Computed values

Sr5CrN5 (space group C2/m) by r²SCAN+rVV10 => density ρ 4.02 g cm⁻³, E_hull (compound itself excluded from the hull) 5 meV atom⁻¹, cohesive energy 4.43 eV per atom